Calculated properties

We ran r2SCAN meta-GGA on VWAs2 in Pmc2_1 and found that its bulk modulus K is 168 GPa.

We ran DD-PBE0 on C3H7PO2 in P-1 (at 1 GPa) and found that its theoretical minimum direct band gap is 7.450 eV.

When Sc2Se3 (Fddd) is measured, the band gap is 2.13 eV. We ran B3LYP on Sc2Se3 in R-3 and found that its theoretical minimum direct band gap is 2.427 eV.

We ran PBEsol+SOC on Sc3CoPt2 in P4/mmm and found that its magnetization M is 0.06 μB per atom.

When TaPt2Ni in I-4m2 is calculated with SCAN, the D(E) averaged from about 0.2 eV below to about 0.2 eV above EF is 0.378 states/eV per atom and the mean Fermi velocity ⟨vF⟩ is 4.853 10⁵ m/s.

We ran optPBE-vdW on Hg2STe in R3m and found that its theoretical bandgap is 0.00 eV.

We ran r²SCAN+D3(BJ) on BI3 in P63/m (at 4 GPa) and found that its me* is 0.87 m0.

When Nb2CoAl4 in Cm (no spin) is calculated with HSE06 hybrid DFT (remark: doubtful: it includes the strain energy of another functional's geometry), the energy difference ΔE relative to the calculation started from ferromagnetic (FM) order is 984.2 meV per Co atom.

We ran HSE06 hybrid DFT on Mn2GeSe4 in I-42m (-2.4% uniaxial strain along [001]) and found that its me* is 0.62 m0.

When FeMn2Pt3 in P3m1 is calculated with MACE-MPA-0 (machine-learned potential) (remark: not the ground state), the Voigt–Reuss–Hill shear modulus is 59.24 GPa, the Young's modulus (Voigt–Reuss–Hill average) is 156.6 GPa, the Voigt-Reuss-Hill Poisson ratio ν_VRH is 0.322, the polycrystalline P-wave velocity is 3.965 km s⁻¹, the transverse wave speed cT in a polycrystalline solid is 2.032 km s⁻¹ and the Debye temperature ΘD from the average sound velocity is 278.0 K.

When YTa7O19 in P-6c2 (+0.5% biaxial strain in the (0001) plane) is calculated with CAM-B3LYP, the theoretical bandgap is 7.92 eV.

We ran r2SCAN meta-GGA on MoAu8 in I4/mmm and found that its D(E) averaged from about 0.2 eV below to about 0.2 eV above EF is 0.544 states/eV per atom, its spin polarisation near the Fermi level is -7.11 % and its highest spin moment of any atom is 2.494 Bohr magnetons.